Crystal & Space group & System & Functional & Remark & Result \\
\hline
CaCuZnAl & No. 160 & - & DFT (PBEsol) & - & elastic constant C13 22.33 GPa; elastic constant C33 72.15 GPa; elastic constant C44 21.86 GPa; Poisson's ratio (Hill average) 0.246; longitudinal speed of sound in a polycrystal 4.999 km/s; transverse speed of sound in a polycrystal 2.901 km/s \\
hexagonal GaTe & - & Pt dopant on a Te site, site fraction 1/16 & MACE-MPA-0+D3(BJ) (machine-learned potential) & - & substitution energy 1.47 eV \\
Cs$_{2}$AgCuBr$_{6}$(100) slab & No. 139 & d$_{slab}$ = 14.8 Å & r2SCAN+SOC & - & surface energy 0.17 J/m2 \\
CsCl-type PdCu & - & Si dopant on a Cu site, site fraction 1/16 & DFT (r2SCAN) & - & density of states within about 0.4 eV of the Fermi level 0.513 states/eV per atom \\
Hf$_{6}$ZnSn$_{2}$(10$\bar{1}$0) slab & No. 189 & d$_{slab}$ = 13.2 Å & DFT (r2SCAN) & - & surface energy 1.93 J/m2 \\
Ga8Se3S5 & P1 & neutral S-on-Se antisite (site 1 of 3), 32-atom cell, from the pure elements & HSE06+D3(BJ) & doubtful: it includes the strain energy of another functional's geometry & formation energy -0.37 eV \\
Ba6IrPt2 & R-3 & - & DFT (PBEsol) & - & density of states within about 0.4 eV of the Fermi level 0.657 states/eV per atom \\
In$_{4}$HfTiSe$_{6}$ & No. 6 & - & rev-vdW-DF2 & - & formation energy -0.78 eV/atom \\